Simulation summary

1. BrIO2Sr2Zn (I4mm): r2SCAN+rVV10 principal component of the electric field gradient at the bromine site 0.89 ×10²¹ V/m², η_Q(Br) 0.00, Br NQCC (absolute value) 6.66 MHz, highest Br NQR frequency 3.33 MHz
2. Ca4Rh3 (C2/c): DFT-r2SCAN average Bader volume of Ca 16.2 Å3, average Bader volume of Rh 35.5 Å3
3. Br6KPbSc (P-31c): r2SCAN+rVV10 principal component of the electric field gradient at the potassium site 0.11 ×10²¹ V/m², η_Q(K) 0.00, K NQCC (absolute value) 0.161 MHz, highest K NQR frequency 0.080 MHz, principal component of the electric field gradient at the lead site 4.85 ×10²¹ V/m², η_Q(Pb) 0.00
4. CuKS3Th (Cmcm): DFT-r2SCAN energy separation ΔE to the next valence band 0.00 eV
5. Au2Ca8Rh (C2/m): DFT-r2SCAN cell volume per atom 32.8 Å³ per atom
6. La2PtZn5 (Cmcm): DFT-r2SCAN real part of the relative permittivity at 633 nm -10, imaginary permittivity ε″ at 633 nm 16
7. ordered Sr0.5Ca0.5AuBi (P-3m1): r2SCAN+rVV10 real part of the relative permittivity at 633 nm 16, imaginary permittivity ε″ at 633 nm 27
8. CaFe3O13P3 (P21/m): r2SCAN+U calculated volume deformation potential of the minimum direct band gap -3.29 eV, normalized volume derivative of the magnetic moment, (V/M)(dM/dV) 0.05, bulk modulus B 99.3 GPa